According to r²SCAN+U, F4 Mn1 Zn1 [No. 14] has a 3d orbital population per Zn atom (occupied states) of 10, an occupied Zn 3d band center relative to the valence band maximum of -4.44 eV, a 3d orbital population per Mn atom (occupied states) of 5.1, an occupied Mn 3d band center relative to the valence band maximum of -1.62 eV, a 2p orbital population per F atom (occupied states) of 5.8 and an occupied F 2p band center relative to the valence band maximum of -4.39 eV.